Simulation summary

Q: What does r2SCAN-D4/SMD//B3LYP-D4 give for the aqueous Zn(OH)(H2O)2-SH + HF reaction (Zn–S cleavage, ZnS cluster model) (3 further explicit waters, etchant at 1 mol/L, a path on which the metal first binds the new group) (remark: this method missed its lab check; the metal has fewer neighbors than in many solids, so may react far more easily than its film; the metal may hold too few waters; ωB97M-V's barriers on metals are below measured ones)?
A: The Gibbs energy barrier at 25 °C (largest rise from the reactants or any minimum reached first) is 65.1 kJ/mol and the log10 of the Eyring rate per bond in s⁻¹ (25 °C, 1 mol/L of etchant) is 1.4.

Q: What does LC-ωPBE-D3(BJ)/SMD//B3LYP-D4 give for the aqueous cleavage of the Ga-O bond of Ga(OH)2(H2O)-OSi(OH)3 (a cluster model of a silicate of Ga) by acid hydrolysis with H3O⁺ (3 further explicit waters, etchant at 1 mol/L, hydrolysis) (remark: this method missed its lab check; the metal has fewer neighbors than in many solids, so may react far more easily than its film; the metal may hold too few waters; ωB97M-V's barriers on metals are below measured ones; forms with a further bridge, which can be much lower, were left out)?
A: The Gibbs energy barrier at 25 °C (largest rise from the reactants or any minimum reached first) is 28.6 kJ/mol and the log10 of the Eyring rate per bond in s⁻¹ (25 °C, 1 mol/L of etchant) is 7.8.

Task: estimate the ωB97M-V/SMD//B3LYP-D4 result for the aqueous oxidation of the Si-H bond of SiH(CH3)2-H (a cluster model of hydrogen-rich SiC or SiCO) by HO2⁻ (3 further explicit waters, etchant at 1 mol/L, an alternative to the lowest path found, multistep oxidation) (remark: this method missed its lab check).
Answer: Gibbs energy barrier at 25 °C (largest rise from the reactants or any minimum reached first) 90.7 kJ/mol

Task: estimate the PBE0-D3(BJ)/SMD//B3LYP-D4 result for the aqueous oxidation of the Si-Sb bond of SiH2(OH)-SbH2 (a cluster model of antimony-doped silicon) by H2O2 with HF (3 further explicit waters, etchant at 1 mol/L, its parts already together, one-step oxidation) (remark: this method missed its lab check).
Answer: Gibbs energy barrier at 25 °C (largest rise from the reactants or any minimum reached first) 81.0 kJ/mol and log10 of the Eyring rate per bond in s⁻¹ (25 °C, 1 mol/L of preassociated etchant) -1.4

Task: estimate the ωB97M-V/C-PCM//B3LYP-D4 result for aqueous Ge-Si scission with NH2O⁻ as the etching species (GeH(SiH3)(OH)-SiH3 cluster for SiGe) (3 further explicit waters, etchant at 1 mol/L, an alternative to the lowest path found, associative path) (remark: this method missed its lab check; rough, as a constrained structure stands in for a saddle; ωB97M-V's barriers for Ge and SiGe are far above those from measured etch rates).
Answer: Gibbs energy barrier at 25 °C (largest rise from the reactants or any minimum reached first) 78.0 kJ/mol

Q: What does r2SCAN-D4/SMD//B3LYP-D4 give for the aqueous cleavage of the Si-N bond of SiF3-NHSi(CH3)3 (a cluster model of SiCN) by OH⁻ (3 further explicit waters, etchant at 1 mol/L, an alternative to the lowest path found, associative path) (remark: this method missed its lab check; ωB97M-V's Si-N barriers are far below those from measured etch rates)?
A: The Gibbs energy barrier at 25 °C (largest rise from the reactants or any minimum reached first) is 47.6 kJ/mol.

Task: estimate the ωB97M-V/SMD//B3LYP-D4 result for the H3PO4-assisted hydrolysis of the Si–Si bond in the silicon cluster model SiH2F-SiH3 in aqueous solution (3 further explicit waters, etchant at 1 mol/L, an alternative to the lowest path found, associative path) (remark: this method missed its lab check).
Answer: Gibbs energy barrier at 25 °C (largest rise from the reactants or any minimum reached first) 106.9 kJ/mol

Task: estimate the LC-ωPBE-D3(BJ)/SMD//B3LYP-D4 result for the aqueous-phase germanium–silicon bond oxidation of GeH2(SiH3)-SiH3 (a model cluster for SiGe) with H2O2 as the oxidizing agent and H3O⁺ present (3 further explicit waters, etchant at 1 mol/L, its parts already together, one-step oxidation) (remark: this method missed its lab check; ωB97M-V's barriers for Ge and SiGe are far above those from measured etch rates).
Answer: Gibbs energy barrier at 25 °C (largest rise from the reactants or any minimum reached first) 145.8 kJ/mol and log10 of the Eyring rate per bond in s⁻¹ (25 °C, 1 mol/L of preassociated etchant) -12.7